First-principles data

InN in F-43m, Zr at the In position (Zr_In), x_Zr = 6.25% | HSE06 | calculated largest eigenvalue gap in the neighborhood of the Fermi level: 0.687 eV | calculated HOMO-LUMO gap: 0.000 eV [measured: undoped InN (zincblende, F-43m): band gap 0.61 eV (direct)]